* zinc-blende GeSi [F4̄3m], substitutional Cu on the Ge site: DFT-HSE06 nearest-neighbor Cu-Si distance (charge state -1) 2.24 angstrom, displacement of Cu from the lattice site in charge state -1 0.05 angstrom, nearest-neighbor Cu-Si distance (charge state -2) 2.23 angstrom, displacement of Cu from the lattice site in charge state -2 0.02 angstrom
* vacuum-separated Hf₀.₅Zr₀.₅O₂ (001) slab containing 6 cation planes and constructed from the non-centrosymmetric orthorhombic structure (space group Pca2_1), polar axis c, Hf and Zr in alternate planes, at -1.5% biaxial strain, with 1 × (OH⁻ added on the positive face and H⁺ added on the negative face) per 26 Å² cell: PBEsol on r2SCAN+rVV10 geometries (remark: not checked against measurements; sensitive to the arrangement of H) E_vac at the face with positive polarisation charge referenced to E_vac at the face with negative polarisation charge -0.42 eV
* the reaction HF* → F* + H* on Si-terminated tetragonal MoSi2(112) precovered with 14.5 F per nm², 1.24 nm² cell: RPBE//rev-vdW-DF2 (remark: not checked against measurements; the surface itself rearranges; an adsorbed state may be short-lived; the layer has a lower arrangement that the search missed; may include a further rebuilding of the surface) reaction energy with each species adsorbed separately -0.68 eV
* gas-phase reaction Al(CH3CH(CH2)CH3)3 → Al(CH3CH(CH2)CH3)2(CH3) + CH3CHCH2: PBE0-D3(BJ) (remark: the same calculation in ωB97M-V missed its lab check on main-group barriers) activation enthalpy at 298 K (one step) 146.0 kJ mol⁻¹, Eyring activation entropy at 298 K and 1 bar (single step) -1 J/(mol K)
* gaseous IrCp(N2), name: (cyclopentadienyl)(dinitrogen)iridium: ωB97M-V without VV10//ωB97X-D3(BJ) (remark: not checked against measurements) mean static electronic polarizability ⟨α⟩ 16.6 Å³
* tetragonal BaTiO₃, interstitial Al: DFT-r2SCAN (remark: the perfect host is probably unstable at 0 K) nearest-neighbor Al-O distance (charge state +3) 1.78 angstrom
* gas-phase ion-pair formation e⁻ + SnH3Me → SnH3⁺ + CH3⁻ + e⁻: ωB97M-V//ωB97X-D3(BJ) (remark: not checked against measurements) thermochemical threshold at 0 K 10.43 eV
* Cu monomer on Zr(0001): r2SCAN+rVV10 (remark: this method missed its lab check on barriers; the slab's magnetism may be an artefact) lowest hopping diffusion barrier 0.058 eV